DFT results

r2SCAN+U+rVV10 predicts that CsRbV₂Cl₈ (No. 148) has an effective density of valence states at 300 K of 8.4e+20 per cm³, a distance to the next valence band of its spin of 0.00 eV and a distance to the valence top of the other spin of 1.75 eV. DFT-HSE06 predicts that FrAuUSe3 (Cmcm) has a calculated least direct gap of 2.11 eV.